First-principles data

gaseous IrCp(CO)(PH3), name: carbonyl(cyclopentadienyl)(phosphine)iridium; B2GP-PLYP-D3(BJ)//ωB97X-D3(BJ) (remark: not checked against measurements); vertical IE: 7.02 eV; adiabatic IP: 6.81 eV
gaseous PbH, name: lead monohydride; r2SCAN-D4//ωB97X-D3(BJ) (remark: not checked against measurements); vertical IE: 7.39 eV; adiabatic IP: 7.39 eV; vertical electron affinity (VEA): 0.98 eV; adiabatic electron affinity (EA_a): 1.00 eV; vertical electron detachment energy of the anion: 0.99 eV
gaseous CF3CH=CHF, name: (E)-1,3,3,3-tetrafluoropropene; PBE0-D3(BJ)//ωB97X-D3(BJ); vertical IE: 11.08 eV; adiabatic IP: 10.61 eV
gaseous SiMe3(iPr), name: isopropyltrimethylsilane; ωB97M-V//ωB97X-D3(BJ) (remark: not checked against measurements); vertical IE: 9.53 eV; adiabatic IP: 8.45 eV